Crystal & Case & Method & Remark & Result \\
\hline
atomic O adsorbed on Ru(0001) precovered with 0.6 cymene per nm² & 1.59 nm² cell, cymene: p-cymene & optB88-vdW//rev-vdW-DF2 & the same calculation in rev-vdW-DF2 missed its lab check on clean surfaces & ΔE$_f$ [H$_2$O(g)/H$_2$(g) reference] -0.75 eV \\
SiH$_3$ adsorbed on Mo(110) with an F precoverage of 10.7 nm⁻² & 1.12 nm² of surface per periodic cell & rev-vdW-DF2 & this method missed its lab check on clean surfaces; the layer rearranges into a higher form than its reference, and a lower one may exist; an adsorbed state may be short-lived; the layer has a lower arrangement that the search missed & ΔE$_f$ [SiH$_4$(g)/H$_2$(g) reference] -1.77 eV; adsorption energy relative to that on the clean surface (positive = destabilized) 0.34 eV \\
substitutional Cl at the O site in amorphous InGaZnO$_4$ & at an O site originally bonded to Ga at 1.93 Å, Zn at 1.95 Å, Ga at 1.97 Å, Fermi level at the conduction band minimum, against ½Cl2 and ½O2 & DD-PBE0 & a learned potential made the glass; not checked against measurements; one site in one model & formation energy at charge +1 1.23 eV \\